| formula | space group | case | functional | result |
|---|---|---|---|---|
| Al1 Co3 Fe2 | P-3m1 | - | PET-OMat-S (machine-learned potential) | polycrystalline shear modulus in the Voigt-Reuss-Hill approximation 93.72 GPa; Hill-averaged Young's modulus 240.7 GPa; largest normal-mode wavenumber at the simulation cell's Brillouin-zone center 349.0 cm-1; energy of mixing ΔE_mix (reference states: CoFe and CoAl, both in space group Pm-3m) -7.986 meV atom⁻¹ |
| B2 Ta3 | - | (100) thin film, about 9 Å thick, with Nb for the outermost Ta | DFT-LDA | vacuum work function 3.83 eV |